The (331) surface of LiTiCoGe (F-43m, #216) (nonmagnetic calculation) was studied in DFT (PBEsol) (remark: may be polar), where its surface energy per unit area equals 1.99 J/m^2.